Fe5Si3O12 in Cc
functional: r2SCAN+U and HSE06
electronic dielectric constant: 3.88
ionic permittivity: 14.4
refr. index: 1.97
optical birefringence: 0.005
normal-incidence reflectivity from ε_∞: 0.107
α_e: 23.7 Å³ per formula unit